Simulation summary

crystal & symmetry & case & functional & remark & result \\
\hline
C15 ZrV2 & Fd-3m & +1.2% biaxial strain in the (001) plane & LAK & - & D(E) averaged from about 0.2 eV below to about 0.2 eV above E$_{F}$ 2.228 states/eV per atom \\
Ga4SbN3 & P-43m & on the lattice of Ga4AsN3 & DFT (PBE) & - & D(E) averaged from about 0.2 eV below to about 0.2 eV above E$_{F}$ 0.247 states/eV per atom \\
ScVTe$_{4}$ & No. 187 & - & DFT (LDA) & - & D(E) averaged from about 0.2 eV below to about 0.2 eV above E$_{F}$ 0.691 states/eV per atom; spin polarization near E$_{F}$ -4.49 %; largest local magnetic moment (spin contribution) 0.794 Bohr magnetons \\
PdCoSi$_{4}$ & No. 123 & (001) plane strained biaxially by +2.25% & DFT (r2SCAN) & - & D(E) averaged from about 0.2 eV below to about 0.2 eV above E$_{F}$ 0.196 states/eV per atom; E$_{strained}$ − E$_{unstrained}$ 5.940 meV per atom; average of the two in-plane principal stresses (tension taken as positive) 2.877 GPa \\
GaB$_{2}$AsSb$_{2}$ & No. 156 & - & AM05 & - & D(E) averaged from about 0.2 eV below to about 0.2 eV above E$_{F}$ 0.169 states/eV per atom \\
Sn & No. 74 & (001) plane strained biaxially by -1.5% & DFT (PBEsol) & - & D(E) averaged from about 0.2 eV below to about 0.2 eV above E$_{F}$ 0.443 states/eV per atom; Fermi velocity averaged over the Fermi surface 13.03 10⁵ m/s; average of the two in-plane principal stresses (tension taken as positive) -2.208 GPa \\
SnReS$_{4}$ & No. 10 & - & DFT (LDA) & - & D(E) averaged from about 0.2 eV below to about 0.2 eV above E$_{F}$ 0.637 states/eV per atom \\
Si5C3Ge2 & Imm2 & - & SCAN & - & D(E) averaged from about 0.2 eV below to about 0.2 eV above E$_{F}$ 0.111 states/eV per atom \\
CsCl-type SrCd & - & - & DFT (PBEsol) & - & D(E) averaged from about 0.2 eV below to about 0.2 eV above E$_{F}$ 0.682 states/eV per atom; Fermi velocity averaged over the Fermi surface 5.799 10⁵ m/s \\
InGaSbAs & No. 156 & - & SCAN & - & D(E) averaged from about 0.2 eV below to about 0.2 eV above E$_{F}$ 0.108 states/eV per atom \\
HfWSbP & No. 44 & - & DFT (PBE) & doubtful & D(E) averaged from about 0.2 eV below to about 0.2 eV above E$_{F}$ 0.160 states/eV per atom \\
TiS2 & P-3m1 & +2.25% uniaxial strain along [11-20] & GFN1-xTB (tight binding) & doubtful: it relaxed to a cell whose proportions differ from the given one's by over 8% & D(E) averaged from about 0.2 eV below to about 0.2 eV above E$_{F}$ 0.393 states/eV per atom; Fermi velocity averaged over the Fermi surface 0.988 10⁵ m/s; E$_{strained}$ − E$_{unstrained}$ 3.024 meV per atom; axial stress under uniaxial loading (tensile positive) 2.007 GPa \\
ordered W$_{0.75}$Mo$_{0.25}$ & No. 10 & uniaxially strained by +1.5% along [100] & DFT (PBE) & - & D(E) averaged from about 0.2 eV below to about 0.2 eV above E$_{F}$ 0.491 states/eV per atom \\
ZrTiSi2 & P21/m & -4.5% biaxial strain in the (100) plane & DFT (PBEsol) & - & D(E) averaged from about 0.2 eV below to about 0.2 eV above E$_{F}$ 0.325 states/eV per atom; E$_{strained}$ − E$_{unstrained}$ 75.41 meV per atom; average of the two in-plane principal stresses (tension taken as positive) -17.55 GPa \\
InAgB2C2 & P-3m1 & on the lattice of LiAgB2C2 & vdW-DF-cx & - & D(E) averaged from about 0.2 eV below to about 0.2 eV above E$_{F}$ 0.222 states/eV per atom \\
TaNb$_{2}$N$_{3}$ & No. 38 & uniaxially strained by +4.5% along [010] & DFT (PBE) & - & D(E) averaged from about 0.2 eV below to about 0.2 eV above E$_{F}$ 0.078 states/eV per atom \\
Mo$_{2}$Fe$_{2}$N & No. 123 & - & DFT (PBE) & - & D(E) averaged from about 0.2 eV below to about 0.2 eV above E$_{F}$ 0.916 states/eV per atom; spin polarization near E$_{F}$ 27.92 %; largest local magnetic moment (spin contribution) 0.578 Bohr magnetons \\
CaTaFe$_{4}$ & No. 216 & +3% biaxial strain in (001), no Poisson relaxation & DFT (PBEsol) & - & D(E) averaged from about 0.2 eV below to about 0.2 eV above E$_{F}$ 0.682 states/eV per atom; spin polarization near E$_{F}$ 8.96 %; largest local magnetic moment (spin contribution) 1.870 Bohr magnetons; average of the two in-plane principal stresses (tension taken as positive) 8.566 GPa \\
NbMoS$_{3}$Se & No. 156 & (10-10) plane strained biaxially by -1.2% & GFN1-xTB (tight binding) & - & D(E) averaged from about 0.2 eV below to about 0.2 eV above E$_{F}$ 0.779 states/eV per atom; E$_{strained}$ − E$_{unstrained}$ 1.903 meV per atom; average of the two in-plane principal stresses (tension taken as positive) -1.568 GPa \\
ordered Cd$_{0.5}$Zn$_{0.5}$Te & No. 166 & - & PBEsol+D3(BJ) & - & D(E) averaged from about 0.2 eV below to about 0.2 eV above E$_{F}$ 0.485 states/eV per atom; Fermi velocity averaged over the Fermi surface 5.363 10⁵ m/s \\
Ce$_{3}$Ga & No. 221 & at p = 1.5 GPa & DFT (LDA) & - & D(E) averaged from about 0.2 eV below to about 0.2 eV above E$_{F}$ 2.932 states/eV per atom; Fermi velocity averaged over the Fermi surface 1.541 10⁵ m/s \\
AgAuGa2O4 & P-6m2 & - & RPBE & doubtful & D(E) averaged from about 0.2 eV below to about 0.2 eV above E$_{F}$ 0.038 states/eV per atom \\
TiSi & No. 65 & - & DFT (LDA) & - & D(E) averaged from about 0.2 eV below to about 0.2 eV above E$_{F}$ 0.544 states/eV per atom; Fermi velocity averaged over the Fermi surface 4.542 10⁵ m/s \\
fluorite-type LuH$_{2}$ & - & (001) plane strained biaxially by -2% & PBEsol+D3(BJ) & - & D(E) averaged from about 0.2 eV below to about 0.2 eV above E$_{F}$ 0.185 states/eV per atom; Fermi velocity averaged over the Fermi surface 7.345 10⁵ m/s; E$_{strained}$ − E$_{unstrained}$ 4.310 meV per atom; average of the two in-plane principal stresses (tension taken as positive) -3.304 GPa \\